First-principles data

r²SCAN predicts that the Ca–vacancy complex (Ca_Al–Va_N) in AlN (total spin moment of 1 μB in the -1 charge state and 0 μB in the -2 charge state) (remark: a lower electronic state was found; such values missed their lab check) has a photoluminescence linewidth at 0 K for recombination of a valence-band hole with the defect in charge state -2 of 0.53 eV. r²SCAN predicts that Mg on Hf's site next to interstitial H in monoclinic HfO2 (P21/c) (net spin 1 μB at charge -2 and 0 μB at charge -3, in a metastable form at charge -2) (remark: one charge is never the lowest (negative U); the pair isn't bound at some charges; one vibration describes it poorly; the host also self-traps holes; such values missed their lab check) has a photoluminescence linewidth at 0 K for recombination of a valence-band hole with the defect in charge state -3 of 0.47 eV. r²SCAN predicts that P on C's site next to a vacancy of C in 4H-SiC (P63mc) (on the hexagonal site of C and the quasi-cubic site of C, net spin 0 μB at charge +1 and 1 μB at charge 0) (remark: one charge is never the lowest (negative U); such values missed their lab check) has a photoluminescence linewidth at 0 K for recombination of a valence-band hole with the defect in charge state 0 of 0.39 eV.